{"compound": "CsNaLi4AsP", "space_group": "Pmm2", "method": "HSE06", "volume [Å³/atom]": 23.2}